Within DFT (PBE), CeAgCuGe2 in I-4m2 (+1% biaxial strain in the (001) plane, other dimensions held) is found to have a largest atomic spin magnetic moment of 0.678 μ_B, a strain energy of 2.354 meV per atom and a mean in-plane normal stress in the tension-positive convention of 1.827 GPa.